substitutional Al on the Ti site in the TiN(111)/orthorhombic Hf0.5Zr0.5O2/TiN(111) stack with 5.6 extra O atoms per nm², outermost electrode layer at interface 1, site coordinated by 3 N + 3 O, 6.3×10¹³ cm⁻² | DFT-r2SCAN (remark: one site in one model; not checked against measurements) | formation energy at the Fermi level of the electrode, with fcc Al and hcp Ti as reservoirs: 1.30 eV
N on O's site in a stack of orthorhombic Hf0.5Zr0.5O2 between W(001) electrodes with 6.0 more O per nm², in orthorhombic Hf0.5Zr0.5O2, 9.1 Å from the outermost electrode plane at interface 2, site coordinated by 2 Hf and 1 Zr, 7.5×10¹³ cm⁻² | DFT-HSE06 (remark: one site in one model; not checked against measurements) | defect formation energy for electrons exchanged with the electrode Fermi level, with respect to N2 and O2 molecules: 3.81 eV
La-for-Hf substitution in the amorphous HfO2 layer of an Ru(0001)-electrode stack, site coordinated to 5 O and 3 Ru, 2.6 Å from the electrode's surface plane at interface 1, 10.5×10¹³ cm⁻² | DFT-PBEsol (remark: one site in one model; includes a wider rearrangement of the stack; not checked against measurements) | ΔEf at the electrode Fermi energy (reference states: dhcp-La, hcp-Hf): -0.43 eV
O vacancy in a stack of amorphous HfO2 and amorphous SiO2 between TiN(001) electrodes with 1.7 more O per nm², 4.1 Å from the electrode's outer plane at interface 2 (with the amorphous SiO2), in the amorphous SiO2, at a site bonded to 2 Si, 8.6×10¹³ per cm² | DFT-HSE06 (remark: one site in one model; not checked against measurements) | E^f at EF of the metal electrode, vs. O2 molecules: 5.64 eV | energy change on transferring O from this site to an interstitial site within the gate metal (negative if favorable): 7.27 eV | reaction energy for O scavenging from this site by an existing N vacancy in the electrode (negative = exothermic): 1.66 eV | relocation energy of oxygen from this site to the nearest interface (negative if favorable): 3.24 eV
Cl in place of O in the a-HfO2 stack between Ti3AlC(001) electrodes, site coordinated to 1 Al and 2 Hf, 1.9 Å from the electrode's surface plane at interface 1, 7.2×10¹³ cm⁻² | DFT-HSE06 (remark: one site in one model; includes a wider rearrangement of the stack; run without spin; not checked against measurements) | defect formation energy for electrons exchanged with the electrode Fermi level, with respect to Cl2 and O2 molecules: 4.16 eV
O_i in a supercell of m-HfO2(010) between TiN(001) electrode slabs, in m-HfO2, 6.4 Å from the electrode surface plane at interface 1, areal density 9.4×10¹³ cm⁻² | LAK (remark: one site in one model; the defect moves or rebonds away from this site; includes another atom's leaving its site; includes a wider rearrangement of the stack; a lone defect's would differ; only one void was searched; not checked against measurements) | E^f at EF of the metal electrode, vs. O2 molecules: -5.95 eV
substitutional La at the Al site in an amorphous Al2O3 stack between Mo(110) electrodes with 6.2 extra O/nm², 5.5 angstrom from the electrode's outer atomic plane at interface no. 1, inside non-crystalline Al2O3, bonding partners 5 O, 8.9×10¹³ per square centimetre | DFT-r2SCAN (remark: one site in one model; the defect moves or rebonds away from this site; includes a wider rearrangement of the stack; not checked against measurements) | formation energy at the electrode's Fermi level (against double hcp La and fcc Al): -0.44 eV
O_i in a supercell of m-HfO2(010) between Mo(110) electrode slabs, in m-HfO2, 9.8 Å from the electrode surface plane at interface 1, areal density 9.4×10¹³ cm⁻² | LAK (remark: one site in one model; the defect moves or rebonds away from this site; a lone defect's would differ; only one void was searched; not checked against measurements) | E^f at EF of the metal electrode, vs. O2 molecules: -2.02 eV
O site occupied by C in a stack of amorphous SiO2 between two Ru(0001) contacts with an extra 1.1 O per nm², 9.2 angstrom from the electrode's outer atomic plane at interface no. 1, inside non-crystalline SiO2, bonding partners 2 Si, 10.5×10¹³ per square centimetre | DFT-r2SCAN (remark: one site in one model; includes a wider rearrangement of the stack; not checked against measurements) | ΔEf at the electrode Fermi energy (reference states: graphite, O2 molecule): 7.70 eV
substitutional Si on the Hf site in the W(110)/m-HfO2(010)/W(110) metal–insulator–metal stack, distance 2.8 Å to the electrode's outermost atomic plane, interface 1, bonds to 5 O, 9.4×10¹³ cm⁻² | DFT-HSE06 (remark: one site in one model; includes another atom's leaving its site; a hybrid's energy for a metal is a doubtful reference; not checked against measurements) | defect formation energy (DFE) at the electrode EF for Si and Hf(hcp) reservoirs: 2.56 eV
interstitial F in a TiN(001)/a-SiO2/TiN(001) stack with an excess of 1.7 O per nm², at interface 1, 2.0 Å away from the last atomic plane of the electrode, 8.6×10¹³ cm⁻² | DFT-r2SCAN (remark: one site in one model; not checked against measurements) | E^f at EF of the metal electrode, vs. F2 molecules: -4.79 eV
interstitial O in a stack of amorphous SiO2 between TaN(001) electrodes with 4.0 more O per nm², 2.0 Å from the electrode's outer plane at interface 1, 8.0×10¹³ per cm² | DFT-HSE06 (remark: one site in one model; includes a wider rearrangement of the stack; not checked against measurements) | E^f at EF of the metal electrode, vs. O2 molecules: -3.37 eV
O_i in a TaN(001)/a-HfO2/TaN(001) stack with 4.8 extra O atoms/nm², at interface 1, 2.2 Å away from the last atomic plane of the electrode, 8.0×10¹³ cm⁻² | DFT-HSE06 (remark: one site in one model; not checked against measurements) | E^f at EF of the metal electrode, vs. O2 molecules: -3.20 eV
titanium on zirconium's site in a stack of monoclinic ZrO2(010) sandwiched between TiN(001) electrodes with 5.5 more oxygen atoms per nm², monoclinic ZrO2 region, 3.1 Å away from the last atomic plane of the electrode at interface 1, bonded to 7×O, 9.2×10¹³ cm⁻² | DFT-HSE06 (remark: one site in one model; a hybrid's energy for a metal is a doubtful reference; not checked against measurements) | formation energy at the electrode's Fermi level (against hcp Ti and hcp Zr): 1.27 eV
F on O's site in a stack of monoclinic HfO2(001) between TaC(001) electrodes, 8.9 Å from the electrode's outer plane at interface 1, in the monoclinic HfO2, at a site bonded to 3 Hf, 7.5×10¹³ per cm² | LAK (remark: one site in one model; not checked against measurements) | defect formation energy for electrons exchanged with the electrode Fermi level, with respect to F2 and O2 molecules: 1.18 eV
H interstitial in an Pt(111)-electroded amorphous ZrO2 stack, at interface 1, 2.2 Å away from the last atomic plane of the electrode, 9.9×10¹³ cm⁻² | DFT-r2SCAN (remark: one site in one model; includes a wider rearrangement of the stack; not checked against measurements) | E^f at EF of the metal electrode, vs. H2 molecules: -0.52 eV
O site occupied by F in a stack of amorphous SiO2 between two W(110) contacts with an extra 1.8 O per nm², site coordinated to 1 Si and 2 W, 3.0 Å from the electrode's surface plane at interface 1, 8.8×10¹³ cm⁻² | DFT-r2SCAN (remark: one site in one model; the defect moves or rebonds away from this site; includes a wider rearrangement of the stack; not checked against measurements) | defect formation energy for electrons exchanged with the electrode Fermi level, with respect to F2 and O2 molecules: -0.79 eV